First-principles data

According to rev-vdW-DF2, an ordered monolayer of the thiol C6H5F9S (R-SH → RS* + H*, R = 1H,1H,2H,2H-perfluorohexyl, H* on a surface anion) on bare (1̄11) surface of the monoclinic polymorph of ZrO₂ (molecules packed at 3.38 per nm², 3 to a cell) (remark: this kind of calculation missed its lab check; such tilts were far too large; protons moved, so the layer isn't quite the equation's product) has an average tail tilt angle from the surface normal of 40 °.
At the LAK on r2SCAN geometries level, an O atom (neighbours Ga at 1.80 Å (which has 4 O), Zn at 1.88 Å (3 O), Zn at 1.93 Å (4 O); 2.96 Å from the defect) at an O vacancy holding one H (charge +1; as H on metal; the missing O was bonded to 2 Ga and 1 Zn; nearest metals Zn at 1.9 Å, Ga at 2.0 Å, Ga at 3.1 Å, Zn at 3.3 Å and Zn at 3.5 Å) in amorphous Ga-Zn oxide (Ga:Zn = 1:1) (remark: such values missed their lab check; a learned potential made the glass) shows a NQCC C_Q for ¹⁷O of 4.18 MHz and an asymmetry parameter of the nuclear quadrupole interaction of 0.37.
According to r²SCAN, GaAlAs₂ (P-4m2) with a substitutional O concentration of 3.4×10²⁰/cm³ (1.56% of As lattice sites) (ordered alloy, periodic array of neutral dopants, at the undoped r2SCAN lattice, site symmetry mm2, no spin-orbit coupling) (remark: not checked against measurements; another form is close in energy, and other methods may prefer it) has a shift on doping of the fourth-lowest level into which the conduction band edge splits (majority spin) of 0.202 eV and a spectral weight of the fourth-lowest level into which the conduction band edge splits (majority spin) of 9 %.
At the HSE level, Co on Al's site in wurtzite AlN [P63mc] (charge 0, spin 2, about Cs symmetry, nucleus: Al with 4 N at 1.89 to 1.90 Å, 3.11 Å from the atom with the most spin, mean of 2 alike) (remark: the isotropic part lacks core polarization) shows a ²⁷Al isotropic hyperfine coupling constant of 3.56 MHz and an axial part b of the aluminum-27 hyperfine interaction (A∥ = A_iso + 2b) of 0.76 MHz.
At the HSE level, a Wᵢ center in cubic Sc₂O₃ (atoms exchanged with reservoirs of the pure elements) (remark: a lower state may be missing; an unsure finite-size correction; a hybrid suits this metal reservoir poorly; not checked against measurements) shows an E_f(q = +6, E_F = E_VBM) of -9.86 eV.
At the r2SCAN + harmonic transition-state theory level, H migration by the interstitial mechanism in TaSi2 [P6222] (no tunneling, in the fastest direction, along [001]) (remark: not checked against measurements) shows a log₁₀ D (D in m²/s) at 100 °C of -12.4, a log₁₀ D (D in m²/s) at 400 °C of -9.5, a log₁₀ D (D in m²/s) at 800 °C of -8.0, an activation energy for diffusion from the Arrhenius slope at 400 °C of 0.52 eV and a common logarithm of the diffusion frequency factor D₀ in m²/s at 400 °C of -5.6.
According to PBEsol on HSE06 geometries, Mg_Hf–Ti_Hf in HfO₂ [#29] (charge -1, spin 1/2, about C1 symmetry, nucleus: Hf with 7 O at 2.03 to 2.27 Å, 2.24 Å from the atom with the most spin) (remark: this charge is never the stable one; the electron may be partly the host's own; the isotropic part lacks core polarization) has an isotropic hyperfine coupling constant of ¹⁷⁷Hf of -13.3 MHz and a ¹⁷⁷Hf anisotropic hyperfine parameter b (A∥ = a + 2b) of -0.42 MHz.
At the r2SCAN on r2SCAN+rVV10 geometries level, a surface Ta atom (bonded to 5 N, and to F of the adsorbate; 0.5 Å below the adsorbate-free surface's top heavy atom) beside reacted CF3 (split into CF2 (on Ta) and F (on Ta)) on bare, distorted (100) surface of cubic TaN (surface coverage 0.65 nm⁻²) (remark: the thin slab distorts; the surface is metastable, as it has a lower form; other products may be lower) shows an atoms-in-molecules (AIM) charge on Ta in the ground state of 2.17 e and a Ta Bader charge (core-hole state, incl. hole charge) of 1.67 e.
At the HSE level, one excess H₂O, molecular or hydrolysed into two hydroxyls, in a-GaZnO (Ga:Zn = 5:1) (at a site beside a void where it rests at charge 0 as a whole molecule, with O bonded to Ga at 1.96 Å) (remark: a learned potential made the glass; not checked against measurements, and a related check on crystals missed; one site in one model) shows an E_2OH − E_molecule of 0.20 eV.
According to harmonic transition-state theory on optB88-vdW//rev-vdW-DF2, the reaction CH2C(C)CH2* → CH2C(C)CH* + H* on Al-terminated D023-ZrAl3(110) (remark: the same calculation in rev-vdW-DF2 missed its lab check on barriers) has a 200 °C forward rate constant, log10(k/s⁻¹) of -0.2, a 300 °C forward rate constant, log10(k/s⁻¹) of 2.1, a 400 °C forward rate constant, log10(k/s⁻¹) of 3.8 and a log10 of the reverse rate constant in s⁻¹ at 300 °C, per site at unit coverages of 1.9.
At the r2SCAN ΔSCF on r2SCAN+rVV10 geometries level, a C atom (in CH3In; bonded to 3 H and In) of the adsorbed product of the step O-H* + O-InMe2* → (O)2InMe* + CH4 (earlier: InMe3 binds at O-H and loses Me as CH4) on hydroxylated (0001) surface of wurtzite ZnO with 5.6 bridging OH groups per nm² (surface coverage 0.92 nm⁻²) (remark: its lab check passed, but had no case like this; the slab has an unscreened polarization field; the slab's own field lowers the top's lines by roughly 0.2 eV against the substrate's; the product may have lower forms) shows a C 1s binding energy (referenced to the vacuum level of the adsorbate-free surface, calibrated to one measured line) of 287.68 eV.
According to r²SCAN, an O atom (bonded to 4 Zn; 2.79 Å from the defect) at interstitial H (charge -1; as H on metal; nearest metals Zn at 1.7 Å, Zn at 1.8 Å, Zn at 2.2 Å, Zn at 2.7 Å and Zn at 2.7 Å) in non-crystalline In-Zn oxide of metal composition In:Zn = 1:5 (remark: such values missed their lab check; a learned potential made the glass; usually not the lowest form at this charge) has a NQCC C_Q for ¹⁷O of 1.43 MHz and an asymmetry parameter of the nuclear quadrupole interaction of 0.62.
At the HSE06 on r2SCAN+rVV10 geometries level, antipolar orthorhombic (Pbca) HfO₂ doped with 12.5 cat.% Ti (polar-phase (001) in-plane lattice, ε_∥ = +2%, this phase in its lowest-energy epitaxial orientation, single quasirandom Hf₂₈Ti₄O₆₄ supercell) (remark: not checked against measurements) shows an energy relative to the polar o-phase (Pca2_1) film of 9.7 meV per formula unit.
At the HSE level, Cᵢ–Hᵢ in 4H-SiC [#186] (total spin moment of 1 μB in the 0 charge state and 0 μB in the -1 charge state, with a metastable structure in the -1 charge state) (remark: such values missed their lab check) shows a 0 K emission peak width (FWHM) for capture of a VBM hole by the -1 charge state of 0.42 eV.
According to r2SCAN+rVV10, a shorted capacitor of polar (Pca21) HfO2 (001) between Ti-ended TiN(111) electrodes (10 cation planes thick, rock-salt TiN strained to fit the film, abrupt single-domain model, polarization counted from cubic fluorite) (remark: not checked against measurements) has a polarisation along the film normal at mid-thickness as a proportion of its bulk value of 101 %.
At the HSE level, Au_Si–Te_Si in diamond cubic Si (charge 0, spin 1/2, about Cs symmetry, nucleus: Si with 3 Si at 2.32 Å and 1 Au at 2.35 Å, 2.35 Å from the atom with the most spin) shows a net unpaired spin inside the atomic Voronoi polyhedron of 0.012 electrons, a N_s↑ − N_s↓ in the atom's PAW sphere of -0.002 electrons, an integrated p spin density inside the atomic PAW sphere of -0.004 electrons and a d contribution to the site's PAW-sphere spin magnetisation of 0.005 electrons.
At the r²SCAN level, a Re_Zr center in HfZrO₄ [#65] shows a Bader charge on Re for defect charge state q = -3 of 1.38 e.
At the HSE06 on r2SCAN geometries level, a Zn atom (bonded to 4 O at 1.86 to 2.07 Å) in amorphous In-Ga-Zn oxide (In:Ga:Zn = 1:1:4) (defect-free, quenched sample 6) (remark: such values missed their lab check; a learned potential made the glass) shows a ⁶⁷Zn quadrupole coupling constant (C_Q) of 24.7 MHz.
According to GGA-PBEsol, interphase-boundary diffusion of Ge along coincidence-matched Cu(111)/Ta-terminated WC-prototype TaN(0001) (lattices matched 4:3 by surface cells, in-plane rotation 30°, TaN lattice strained to fit by -0.6% and -0.6%) (remark: the same calculation in r2SCAN missed its lab check; an idealized interface) has an energy difference between substitutional Ge and the most stable state of Ge there of 0.00 eV, a substitutional germanium–copper vacancy pair energy relative to the most stable germanium state there of 0.43 eV and a ΔE_int for Ge (interstitial or interstitialcy, relative to the most stable Ge state there) of 0.90 eV.
According to PBEsol ΔSCF on r2SCAN geometries, Mg_In–Ti_In in cubic In₂O₃ (charge 0, on the In site with 6 O at 2.18 Å and the In site with 6 O at 2.13 to 2.23 Å, atom: Mg with 6 O at 2.10 to 2.35 Å, part of the defect) (remark: such values missed their lab check, which had only other elements; the frozen core may make Mg's shifts 10 to 20% too large) has a Mg 2p BE shift referenced to the magnesium-on-indium defect with charge -1 of 0.49 eV.
At the rev-vdW-DF2 level, the reaction Sc(acac)3* → Sc(CH3C(O)CHC(CH2)O)(acac)2* + H* on Al/Sc-terminated Al3Sc(111) precovered with 6.9 H per nm² (2.03 nm² cell, acac: acetylacetonate) (remark: the search may have missed a lower arrangement of the layer) shows a C-H bond length in the transition state (breaking bond) of 1.54 Å, an absolute value of the transition-state imaginary frequency, frozen slab of 994 cm^-1, a q_ads(TS), net Bader charge of -3.83 e and a zero-point energy correction to the forward activation energy of -0.16 eV.
According to DD-RSH-CAM, a P_Zn center in MgZn₇Se₈ [#216] (ordered-alloy host, Wyckoff position 24g, coordinated by 4 Se atoms (mean bond length 2.46 Å)) has a nearest-neighbour P–Se distance, charge state +3 of 2.24 Å, a displacement of P from the lattice site in charge state +3 of 0.02 Å, a nearest-neighbour P–Se distance, charge state +2 of 2.32 Å, a displacement of P from the lattice site in charge state +2 of 0.02 Å, a nearest-neighbour P–Se distance, charge state +1 of 2.40 Å and a displacement of P from the lattice site in charge state +1 of 0.09 Å.
According to r²SCAN, a Ni_Ga center in beta-Ga₂O₃ (octahedral Ga site, +1 charge state) has a distance of the nickel atom from its nominal lattice position of 0.09 Å.
According to r2SCAN+rVV10//rev-vdW-DF2, the dissociation of SiH₃N(CH₃)₂* into SiH₂N(CH₃)₂* and H* on the Si-terminated NbSi₂(101̄2) surface precovered with 13.7 Si atoms/nm² (slab cell with a surface area of 1.53 nm²) (remark: the same calculation in rev-vdW-DF2 missed its lab check on clean surfaces' barriers; the layer has a lower arrangement that the search missed; the barrier may be too high, as the path starts above the reactants' lowest state; it binds differently on the clean surface) has an E_TS(covered) − E_TS(clean), both relative to the gas phase of 1.68 eV.
At the RPBE level, diffusion of the interstitial H along the coincidence interface of Si-terminated CoSi2(111) with Ta-terminated WC-type TaN(0001) (lattices matched 7:12 by surface cells, in-plane rotation 10.9°, TaN lattice strained to fit by -2.2% and -2.2%) (remark: the same calculation in r2SCAN missed its lab check; an idealized interface) shows a point-defect segregation energy from bulk CoSi₂ (negative if exothermic) of -1.19 eV.
According to r²SCAN, monoclinic (P21/c) Hf0.5Zr0.5O2 with Lu on 6.25% of the cation sites and compensating vacancies on 1.56% of the O sites (clamped to the polar phase's (001) plane at 0% biaxial strain, in its own lowest orientation, one quasi-random Hf15Zr15Lu2O63 cell) (remark: not checked against measurements) has an energy relative to the polar o-phase (Pca2_1) film of -39.6 meV per formula unit.
According to LAK on r2SCAN geometries, tungsten-doped Zn₂SnO₄ (P₄₁₂₂) (W on 6.25% of Sn sites, 7.7 × 10²⁰ W atoms per cm³) (neutral dopants on a regular lattice, r2SCAN cell of the dopant-free crystal, SOC off) (remark: not checked against measurements; the mass is rough, as the band is strongly mixed; dopant states pin the Fermi level, so the carrier count is an estimate) has a CB velocity ratio (doped/undoped, corrected for zone folding, at the E_F expected for 1 e⁻ per dopant) of 0.92.
According to r²SCAN, Re solute in WSi₂ [#139] (chemical potentials bounded by the elemental phases or spontaneous vacancy formation, competing compounds not considered) (remark: this method missed its lab check; may not be converged with the cell's size; this route is in doubt) has an equilibrium activation energy Q for diffusion via W vacancies in the W-rich limit, measured from its lowest-energy site of 10.24 eV and an equilibrium activation energy Q for diffusion via W vacancies in the Si-rich limit, measured from its lowest-energy site of 9.31 eV.
According to HISS, Se on Zn's site in zinc-blende ZnSe [F-43m] (net spin 0 μB at charge +2 and 1 μB at charge +1) (remark: a lower electronic state was found; such values missed their lab check) has an E_rel (q = +2, from the q = +1 geometry) of 0.81 eV, a Huang–Rhys factor S for relaxation in charge state +2 from the geometry of charge state +1 of 46, a ħω_eff, charge state q = +2, along the +2/+1 configuration coordinate of 17 meV, an E_rel (q = +1, from the q = +2 geometry) of 1.00 eV, a Huang–Rhys factor S for relaxation in charge state +1 from the geometry of charge state +2 of 59 and a ħω_eff, charge state q = +1, along the +2/+1 configuration coordinate of 16 meV.
According to r2SCAN + T-matrix and Boltzmann transport, Bi on Si's site in beta-Si3N4 [P63/m] (charge -1, Bi relaxed off the site, like an interstitial beside a vacancy, no free-carrier scattering, 1e20 defects/cm³, averaged over directions) (remark: this method missed its lab check on dopants that give free carriers; the defect's scattering is probably a little low; this method makes the pure crystal's conductivity far too high) has a phonon thermal conductivity at 300 K with mean free paths limited to 20 nm by boundary scattering of 15.6 W/(m K), a phonon thermal conductivity at 300 K with mean free paths limited to 100 nm by boundary scattering of 26.2 W/(m K) and a phonon thermal conductivity at 300 K with mean free paths limited to 1000 nm by boundary scattering of 35.7 W/(m K).
According to r²SCAN, an As dangling bond (backed by one As, one Ga and one In) with added OH near the interface of Al₂O₃ on As-terminated In₀.₅Ga₀.₅As(001) (1.3 Å into In₀.₅Ga₀.₅As from its As-terminated (001) underside, which forms interface 2 with Al₂O₃) (remark: one site in one model; a metastable level in HSE06; a lower structure may be missing; the passivant also bonds to other atoms; the passivant doesn't stay bonded at the defect; the defect moves or rebonds away from this site; its depth differs with its charge; the same calculation in HSE06 missed its lab check) has a 0/-1 trap level above the In₀.₅Ga₀.₅As valence band edge of 0.17 eV.
At the HSE06 ΔSCF level, an O atom (bonded to 2 Si at 1.61 to 1.66 Å with an angle of 145°; 3.4 Å from the defect's centre; 0.5 Å into the amorphous SiO2 from the interface) at a Si dangling bond (backed by two Si and one Ge) (charge 0; spin moment 1 μB; 1.0 Å into the Si0.75Ge0.25 from the interface) in a stack of nitridated SiO₂ on Si₀.₇₅Ge₀.₂₅(110) strained to Si (remark: atoms' shifts narrowly missed their lab check; one small model of the interface; the mean of any spin-split line) shows an O 1s core-level shift relative to the same atom in the defect-free structure of 0.01 eV.